Simulation summary

Task: estimate the DFT (PBE) result for TiTaSi4(1 1 0) surface (#22) (8.3 Å slab).
Answer: mean distance to the nearest neighbour 2.526 Å, distance between the film's outermost nuclei 7.311 Å and shortest distance between two atoms 2.488 Å

Task: estimate the DFT (PBE) result for Nb4V2C3(1 1 0) surface (#12) (12.0 Å slab).
Answer: mean distance to the nearest neighbour 2.085 Å, distance between the film's outermost nuclei 11.34 Å and shortest distance between two atoms 1.982 Å

Task: estimate the DFT (PBEsol) result for ordered W0.5Mo0.5(1 0 0) surface (#65) (7.9 Å slab).
Answer: mean distance to the nearest neighbour 2.641 Å, distance between the film's outermost nuclei 6.040 Å and shortest distance between two atoms 2.607 Å

Task: estimate the DFT (PBEsol) result for TiMoN2(10-10) surface (#164) (7.4 Å slab).
Answer: mean distance to the nearest neighbour 2.069 Å, distance between the film's outermost nuclei 6.121 Å and shortest distance between two atoms 1.984 Å